Silver incorporated on the aluminum sublattice in AlN (charge -1, spin 1/2, about C3v symmetry, nucleus: Al with 4 N at 1.89 to 1.91 Å, 7.09 Å from the atom with the most spin) was studied in r2SCAN on HSE06 geometries, where its quadrupole coupling eQVzz/h of ²⁷Al equals 1.33 MHz and its net spin on the atom (in its Voronoi cell) equals 0.004 electrons.